Calculations on Li2PtSb (F-43m) with r²SCAN+rVV10 yield a shear modulus μ of 36 GPa and an elastic modulus of 95 GPa.
Calculations on Cu2Mo4O13 (P-1) with r²SCAN yield a shear modulus μ of 17 GPa and an elastic modulus of 44 GPa.
With r²SCAN, we obtain for Mg2Lu Laves phase a shear modulus μ of 30 GPa and an elastic modulus of 75 GPa.
Calculations on Pd27Rh3Y10 (I4/m) with r²SCAN yield a shear modulus μ of 55 GPa and an elastic modulus of 146 GPa.
Calculations on SrNb2O3 (I4/mmm) with r²SCAN yield a shear modulus μ of 72 GPa and an elastic modulus of 189 GPa.
With r²SCAN, we obtain for W3CaLi4O12 (P2/c) a shear modulus μ of 45 GPa and an elastic modulus of 113 GPa.
With r²SCAN, we obtain for PbTlCl3 (Pnma) a shear modulus μ of 7 GPa and an elastic modulus of 19 GPa.
With r²SCAN, we obtain for δ-SrSiO3 a shear modulus μ of 39 GPa and an elastic modulus of 102 GPa.
Calculations on ZnMgO2 (I41/amd) with r²SCAN yield a shear modulus μ of 101 GPa and an elastic modulus of 255 GPa.
Calculations on Nb2Si (P6222) with r²SCAN yield a shear modulus μ of 118 GPa and an elastic modulus of 297 GPa.
Calculations on Sn3GeS8 (P2/m) with r²SCAN+rVV10 yield a shear modulus μ of 23 GPa and an elastic modulus of 57 GPa.
With r²SCAN, we obtain for 9R-Si (R-3m) a shear modulus μ of 68 GPa and an elastic modulus of 165 GPa. Measurements on Si (Fd-3m) find a shear modulus of 65.97 GPa (298 K) and a Young's modulus of 165 GPa (bulk).
With r²SCAN, we obtain for LuOF (P4/nmm) a shear modulus μ of 51 GPa and an elastic modulus of 137 GPa.
Calculations on Mo19FeSi40 (C222) with r²SCAN yield a shear modulus μ of 168 GPa and an elastic modulus of 400 GPa.
With r²SCAN, we obtain for Zr3ScMgCN4 (Imm2) a shear modulus μ of 165 GPa and an elastic modulus of 396 GPa.
Calculations on BaCo2As2O8 (R-3) with r²SCAN yield a shear modulus μ of 40 GPa and an elastic modulus of 100 GPa.